crystal  symmetry  functional  crystallographic density Dx [g/cm3]  formation energy with respect to competing phases [meV atom⁻¹]  cohesive energy per atom [eV per atom]  lab value
tetragonal RbAuF4  I4/mcm  r2SCAN+rVV10  5.45  11  3.33  density = 5.25 g/cm³ (KBrF4 type, powder, X-ray density)